Calculated properties

## tetragonal GaHfSc2C (space group No. 123)
DFT (PBEsol) results
average volume per atom: 17 Å3/atom

## arsenopyrite-type RhP2 (space group No. 14)
r2SCAN meta-GGA results
average volume per atom: 15 Å3/atom